Simulation summary

- Ga3BN2P2 (P-4m2): HSE06 hybrid DFT (remark: doubtful: it includes the strain energy of another functional's geometry) E_f -0.35 eV atom⁻¹
- MgRuSn (Pmmm): HSE06 hybrid DFT (remark: without LO-TO splitting) ω_max(Γ) 292 cm⁻¹